DFT results

Within GGA-PBEsol, O₂Ti-B is found to have a shortest interatomic distance involving Ti of 1.768 Å.

Within GGA-PBE, ZrTiN2 (space group C2/m) is found to have a shortest interatomic distance involving Ti of 2.130 Å.

Within GGA-PBEsol, ZrTiC2 (space group C2/m) is found to have a shortest interatomic distance involving Ti of 2.186 Å.